Calculated properties

r²SCAN+rVV10 gives COS on an otherwise clean Rh(111) surface (coverage 1.01 per nm², intact) (remark: this method missed its lab check; at best metastable, as a reacted form is lower in r2SCAN+rVV10) an E_ads (negative for stable adsorption) of -0.83 eV.

r²SCAN+rVV10 predicts that Si5H12 adsorbed on the hydroxylated (0001) surface of α-Al2O3, with 15.3 bridging OH groups per nm² (coverage 0.73 per nm², intact) (remark: not checked against measurements) has an E_ads (negative for stable adsorption) of -0.51 eV.

RPBE-D3//r²SCAN+rVV10 predicts that SiMe3(NHSiMe3) adsorbed on AlN(0001), with NH2 on three in four of the top Al atoms and NH3 on the rest (coverage 1.00 per nm², intact) (remark: not checked against measurements; the slab has an unscreened polarization field) has an E_ads (negative for stable adsorption) of -0.65 eV.

rev-vdW-DF2//r²SCAN+rVV10 gives MeSO3H adsorbed on amorphous HfO2 with 6.7 OH per nm² (coverage 0.84 per nm², intact) (remark: not checked against measurements; one small patch, and a learned potential made the glass; at best metastable, as a reacted form is lower in r2SCAN+rVV10) an E_ads (negative for stable adsorption) of -1.06 eV.

RPBE-D3//r²SCAN+rVV10 gives MoCl5 adsorbed on the clean, buckled-dimer Si(100)-p(2×2) surface (coverage 0.85 per nm², intact) (remark: the same calculation in r2SCAN+rVV10 missed its lab check; at best metastable, as a reacted form is lower in r2SCAN+rVV10) an E_ads (negative for stable adsorption) of -3.65 eV.

HSE06-D3//r²SCAN+rVV10 predicts that SiH2(NEt2)2 adsorbed on β-Si3N4(0001) with 6.0 F and 6.0 NH per nm² (coverage 0.67 per nm², intact) (remark: not checked against measurements) has an E_ads (negative for stable adsorption) of -0.81 eV.

r²SCAN+rVV10 gives 2-dimethylaminoethanol adsorbed on bare Cu(111) (coverage 1.14 per nm², intact) (remark: this method missed its lab check) an E_ads (negative for stable adsorption) of -1.04 eV.

r²SCAN+rVV10//rev-vdW-DF2 gives HCl adsorbed on Si-terminated CoSi2(111) precovered with 5.4 SiCl per nm² (1.12 nm² cell) (remark: the same calculation in rev-vdW-DF2 missed its lab check on clean surfaces) an adsorption energy (negative values indicate binding) of -0.33 eV and a change in E_ads with respect to the pristine surface (positive = less strongly bound) of -0.12 eV.

r²SCAN+rVV10 gives borazine adsorbed on α-cristobalite SiO2(101) with 4.9 single silanols per nm² (coverage 0.61 per nm², intact) (remark: this method missed its lab check) an E_ads (negative for stable adsorption) of -0.55 eV.

rev-vdW-DF2//r²SCAN+rVV10 gives NH3 adsorbed on fluorinated rutile SnO2(110) with 4.7 terminal and 4.7 bridging F per nm² (coverage 0.78 per nm², intact) (remark: not checked against measurements; depends on the slab's thickness) an E_ads (negative for stable adsorption) of -1.08 eV.

optB88-vdW//rev-vdW-DF2 gives NiCp(NO) adsorbed on Al/Ni-terminated NiAl(110) (remark: the same calculation in rev-vdW-DF2 missed its lab check) an adsorption energy (negative values indicate binding) of -2.23 eV and a ΔE_form, energy zero set by solid Ni and CH4, NH3, H2O and H2 gases of 6.89 eV.

r²SCAN+rVV10 gives Si2Cl6 on an otherwise clean Ta(110) surface (coverage 0.81 per nm², intact) (remark: this method missed its lab check; at best metastable, as a reacted form is lower in r2SCAN+rVV10) an E_ads (negative for stable adsorption) of -0.61 eV.